First-principles data

Calculations on thiophene adsorbed on Mo(110), with half a layer of O in threefold hollows (2×1) (coverage 0.89 per nm², intact) with r2SCAN+rVV10 yield a shortest S(adsorbate)-Mo(surface) bond length of 2.74 Å and a largest S-C bond length change upon adsorption of 0.022 Å. Calculations on MeSH adsorbed on bare β-Mo2N(001) (coverage 0.69 per nm², intact) with rev-vdW-DF2 (remark: the surface is metastable, as it has a lower form; at best metastable, as a reacted form is lower in r2SCAN+rVV10) yield a shortest S(adsorbate)-Mo(surface) bond length of 2.51 Å.